crystal	symmetry	method	result
Ba3Cr2S6	R-3c	r²SCAN	band-gap shift per unit pressure 9.3 meV/GPa; theoretical derivative of the band gap with respect to ln V -0.55 eV; theoretical direct-gap volume deformation potential a_V -0.13 eV; d ln μ/d ln V of the magnetic moment μ 0.34; bulk modulus 58.4 GPa
NaLi2SbBr6	R3	r²SCAN+rVV10	energy above the convex hull 21 meV atom⁻¹; cohesive energy E_c 2.91 eV per atom; ρ 3.93 g cm⁻³; formation energy with SOC -1.293 eV per atom
Cu10ZnAl6	P-31m	r²SCAN	interband imaginary permittivity ε″ at 3 eV 16; interband imaginary permittivity ε″ at 5 eV 5.7
YMnAl4	Pmma	r²SCAN	atomic volume 17.7 Å^3/atom
RhCu2Zn3	Cmmm	r²SCAN	real part of the dielectric constant at a wavelength of 633 nm -12; imaginary part of the dielectric constant at a wavelength of 633 nm 13
ordered TiBr1.5Cl1.5	Pm	r²SCAN+U+rVV10	mean Ti spin magnetic moment including the spin polarization it induces 1 μB
Pd2HfSn	Pmmn	r²SCAN	elastic shear modulus 33.1 GPa; Young's modulus 92.9 GPa; Poisson's ratio ν 0.40; ρ 12 g cm⁻³; bulk modulus 160 GPa; elastic anisotropy (universal index) 2.3
Ca3ZnAl3	C2/m	r²SCAN	atomic volume 25.4 Å^3/atom
LiLuCu2F8	I422	HSE06	max abs(m) in Cu atomic spheres 0.82 μB
EuAg	Pnma	r²SCAN	shortest Ag–Ag bond length 2.88 Å; Eu–Ag nearest-neighbor distance 3.25 Å
Sr4PbO5	I4	r²SCAN	CBM effective mass 0.81 mₑ
Fe3Pd	P4/mmm	r²SCAN	magnetic moment at the Pd site 0.41 μB
C5H4N2O5Pb	P2_1/c	r²SCAN+rVV10	average net Bader charge per Pb atom 1.51 e; average net Bader charge per C atom 1.10 e; average net Bader charge per O atom -1.27 e; average net Bader charge per N atom -1.33 e; average net Bader charge per H atom 0.50 e
Li2AgF4	C2/c	r²SCAN shifted to the HSE06 gap	refractive index n_b at 589 nm 1.54; refractive index along the c axis at 589 nm 1.66; refractive index at 589 nm normal to the bc plane 1.84
Y5Au4Ga	P4/mmm	r²SCAN	Y–Au nearest-neighbor distance 3.09 Å; Y–Ga nearest-neighbor distance 3.10 Å
ZnGa5Al4	I4	r²SCAN	σ_abs/V for a small spherical nanoparticle in water at λ = 400–700 nm 4.2 μm²/μm³; σ_abs/V for a small spherical nanoparticle in water at λ = 700–1350 nm 1.2 μm²/μm³
LaPd3Au2	P6/mmm	r²SCAN	La 5d partial density of states at the Fermi level per eV per La atom 0.39; La 4f partial density of states at the Fermi level per eV per La atom 0.036; Pd 4d partial density of states at the Fermi level per eV per Pd atom 0.32; Au 5d partial density of states at the Fermi level per eV per Au atom 0.065
Zr8Co2Ni	C2/m	r²SCAN	Zr 4d partial density of states at the Fermi level per eV per Zr atom 0.74; Co 3d partial density of states at the Fermi level per eV per Co atom 0.38; Ni 3d partial density of states at the Fermi level per eV per Ni atom 0.57
InRhCl6	C2	r²SCAN + SOC	r2SCAN E_g w/ SOC 2.11 eV
Ba2ZnIn3Sn4	P-4m2	r²SCAN	ΔE_f -0.42 eV per atom
BaAu3In	Cmcm	r²SCAN	occupation n_5p per In atom 1.9; DOS-weighted average of E − E_F over occupied In 5p states -3.59 eV
Ta7W	R-3m	r²SCAN	Ta 5d partial density of states at the Fermi level per eV per Ta atom 0.99; W 5d partial density of states at the Fermi level per eV per W atom 0.70
Y3Pd3Zn	Cmcm	r²SCAN	σ_abs/V for a small spherical nanoparticle in water at λ = 400–700 nm 28 μm²/μm³; σ_abs/V for a small spherical nanoparticle in water at λ = 700–1350 nm 5.3 μm²/μm³
Ag2PbIrBr8	P2/m	HSE06	theoretical bandgap energy 0.00 eV